With r²SCAN-L, we obtain for InPdPtCa (space group F-43m, no. 216) a density of electronic states g(E) within roughly 0.2 eV on either side of the Fermi level of 0.467 states/eV per atom and a mean magnitude of the group velocity on the Fermi surface of 7.327 10⁵ m/s. Calculations on the (100) surface of MoSi2-type AlAu<sub>2</sub> (space group I4/mmm, no. 139) (slab thickness = 10.0 Å) with DFT-PBEsol yield a density of electronic states g(E) within roughly 0.2 eV on either side of the Fermi level of 0.328 states/eV per atom. Calculations on the (100) surface of IrY<sub>2</sub>Si<sub>2</sub> (space group P4/mbm, no. 127) (slab thickness = 12.9 Å) with SCAN+rVV10 yield a density of electronic states g(E) within roughly 0.2 eV on either side of the Fermi level of 0.590 states/eV per atom. Calculations on the (11-20) surface of In<sub>3</sub>Se (space group R-3m, no. 166) (slab thickness = 5.9 Å) with DFT-PBEsol yield a density of electronic states g(E) within roughly 0.2 eV on either side of the Fermi level of 0.281 states/eV per atom. Calculations on Cu<sub>2</sub>NiCo (space group P3m1, no. 156) with DFT-r2SCAN yield a density of electronic states g(E) within roughly 0.2 eV on either side of the Fermi level of 0.678 states/eV per atom, a mean magnitude of the group velocity on the Fermi surface of 4.077 10⁵ m/s, a spin polarization ratio near the Fermi energy of -56.99 %, a Hill shear modulus of 73.56 GPa, an E<sub>VRH</sub> of 195.0 GPa and an elastic tensor component C<sub>11</sub> of 320.8 GPa. Calculations on the (110) surface of Al<sub>5</sub>Cu<sub>4</sub>Ni (space group P4/mmm, no. 123) (slab thickness = 8.3 Å) with DFT-PBEsol yield a density of electronic states g(E) within roughly 0.2 eV on either side of the Fermi level of 0.289 states/eV per atom. With DFT-PBEsol, we obtain for the (110) surface of SnZnRhIr (space group F-43m, no. 216) (slab thickness = 6.6 Å) a density of electronic states g(E) within roughly 0.2 eV on either side of the Fermi level of 0.617 states/eV per atom. Calculations on Sn<sub>2</sub>VSe<sub>6</sub> (space group C2/m, no. 12) with BEEF-vdW yield a density of electronic states g(E) within roughly 0.2 eV on either side of the Fermi level of 0.493 states/eV per atom, a spin polarization ratio near the Fermi energy of 73.57 % and a highest spin magnetic moment among all atomic sites of 1.332 μB. With DFT-PBEsol, we obtain for the (010) surface of Cu<sub>2</sub>CoSc<sub>3</sub> (space group Cmmm, no. 65) (slab thickness = 20.2 Å) a density of electronic states g(E) within roughly 0.2 eV on either side of the Fermi level of 0.700 states/eV per atom, a spin polarization ratio near the Fermi energy of 1.45 % and a highest spin magnetic moment among all atomic sites of 0.304 μB. Calculations on Sn<sub>2</sub>AuSr (space group Cmcm, no. 63) with v2-sregTM (remark: doubtful) yield a density of electronic states g(E) within roughly 0.2 eV on either side of the Fermi level of 0.316 states/eV per atom. With DFT-PBEsol, we obtain for the (101) surface plane of EuFe₂P₂ (space group I4/mmm) (film thickness 3.5 Å) a density of electronic states g(E) within roughly 0.2 eV on either side of the Fermi level of 1.971 states/eV per atom, a spin polarization ratio near the Fermi energy of 29.75 % and a highest spin magnetic moment among all atomic sites of 6.643 μB. With DFT-r2SCAN, we obtain for the (10-10) surface of ZrScN<sub>2</sub> (space group R-3m, no. 166) (slab thickness = 9.2 Å) a density of electronic states g(E) within roughly 0.2 eV on either side of the Fermi level of 0.342 states/eV per atom. With DFT-PBEsol, we obtain for the (001) surface of Ta<sub>2</sub>Y<sub>2</sub>C<sub>3</sub> (space group C2/m, no. 12) (slab thickness = 5.4 Å) a density of electronic states g(E) within roughly 0.2 eV on either side of the Fermi level of 0.730 states/eV per atom. With HISS, we obtain for a (110) surface slab of AlRh<sub>2</sub>Ta (~10 Å thick, outermost Al replaced by In) (remark: doubtful) a density of electronic states g(E) within roughly 0.2 eV on either side of the Fermi level of 0.544 states/eV per atom. With DFT-HSE06, we obtain for the (001) surface of Bi<sub>4</sub>Pt<sub>2</sub>Rh (space group C2/m, no. 12) (slab thickness = 18.2 Å) a density of electronic states g(E) within roughly 0.2 eV on either side of the Fermi level of 0.406 states/eV per atom. With rev-vdW-DF2, we obtain for SnPd<sub>2</sub>Pt<sub>2</sub> (space group C2/m, no. 12) a density of electronic states g(E) within roughly 0.2 eV on either side of the Fermi level of 0.629 states/eV per atom. Calculations on the (001) surface of GaPd<sub>8</sub>Te<sub>2</sub> (space group P-1, no. 2) (slab thickness = 12.7 Å) with DFT-r2SCAN yield a density of electronic states g(E) within roughly 0.2 eV on either side of the Fermi level of 0.430 states/eV per atom. With DFT-r2SCAN, we obtain for the (010) surface of HfY<sub>5</sub>P<sub>6</sub> (space group C2/m, no. 12) (slab thickness = 11.7 Å) a density of electronic states g(E) within roughly 0.2 eV on either side of the Fermi level of 0.207 states/eV per atom. With DFT-PBEsol, we obtain for the (110) surface of Sc5NiAg4 (space group P4/mmm) (4.6 Å film) a density of electronic states g(E) within roughly 0.2 eV on either side of the Fermi level of 1.084 states/eV per atom. With DFT-PBEsol, we obtain for the (11-20) surface of Y<sub>3</sub>C (space group R-3m, no. 166) (slab thickness = 8.9 Å) a density of electronic states g(E) within roughly 0.2 eV on either side of the Fermi level of 1.133 states/eV per atom. With DFT-PBEsol, we obtain for the (110) surface of MoTi<sub>3</sub> (space group Imma, no. 74) (slab thickness = 9.0 Å) a density of electronic states g(E) within roughly 0.2 eV on either side of the Fermi level of 1.502 states/eV per atom. With r²SCAN+SOC, we obtain for the (110) surface of PdAuSn (space group I4mm) (10.0 Å film) a density of electronic states g(E) within roughly 0.2 eV on either side of the Fermi level of 0.274 states/eV per atom. With r²SCAN+rVV10, we obtain for the (110) surface of CuCo<sub>4</sub> (space group I4/m, no. 87) (slab thickness = 11.7 Å) a density of electronic states g(E) within roughly 0.2 eV on either side of the Fermi level of 0.782 states/eV per atom, a spin polarization ratio near the Fermi energy of -63.89 % and a highest spin magnetic moment among all atomic sites of 2.146 μB. With rVV10, we obtain for the (101) surface of CuUSb<sub>2</sub> (space group P4/nmm, no. 129) (slab thickness = 11.7 Å) a density of electronic states g(E) within roughly 0.2 eV on either side of the Fermi level of 1.125 states/eV per atom, a spin polarization ratio near the Fermi energy of 69.27 % and a highest spin magnetic moment among all atomic sites of 2.271 μB.